Calculated properties

a-InGaZnO4 model prepared by cooling at 270 K/ps, Ga atom (bonded to 4 O and 1 H; to 4 O without the defect; 1.80 Å from the defect) at an O vacancy holding one H (charge +1; as H on metal; the missing O was bonded to 1 In and 2 Zn; nearest metals Zn at 1.8 Å, In at 2.2 Å, Zn at 2.3 Å, In at 2.8 Å and Ga at 3.1 Å) / HSE06 on r2SCAN geometries (remark: such values missed their lab check; a learned potential made the glass; includes a lasting rearrangement of the glass) / ⁷¹Ga quadrupolar coupling constant C_Q -22.6 MHz